Simulation summary

crystal, case, theory, remark, result
"slab model of the orthorhombic Pca21 Hf0.5Zr0.5O2 (111) surface (free-standing, 8 cation layers)", "polar along c, Hf and Zr ordered in alternate layers, positive face carrying 1 extra OH⁻ and negative face 1 extra H⁺ per 45 Å²", r2SCAN+rVV10, not checked against measurements, average M–(μ_2-OH) bond length at the P− surface 2.20 Å; average net Bader charge of 2-fold cation-coordinated OH at the negative polar surface -0.71 e
a free-standing (111) film of 5 cation layers cut from polar orthorhombic (Pca21) ZrO2, "polar axis c, with 1 × (Cl⁻ added on the positive face and H⁺ added on the negative face) per 46 Å² cell", r2SCAN+rVV10, not checked against measurements, average M–(μ_2-OH) bond length at the P− surface 2.22 Å; average net Bader charge of 2-fold cation-coordinated OH at the negative polar surface -0.71 e
unsupported 5-cation-layer HfO2 (111) slab cleaved from the centrosymmetric orthorhombic Pbcn phase, "Miller indices referred to a 4.9 × 5.7 × 5.2 Å cell, 4 H2O adsorbed per 48 Å² surface cell on each side", r2SCAN+rVV10, not checked against measurements; some molecules are loosely bound and turn easily; sensitive to the arrangement of H, average bond length d of OH with 2 cation neighbors on the higher-vacuum-level side 2.14 Å; average net Bader charge of OH with 2 cation neighbors at the higher-vacuum-level surface -0.69 e; mean Bader charge of H2O bound to no cations (at the face with the higher vacuum level) -0.01 e; average bond length d of H2O with 1 cation neighbor on the higher-vacuum-level side 2.27 Å; mean QTAIM charge of H2O bonded to 1 cation at the surface with the higher vacuum energy level 0.02 e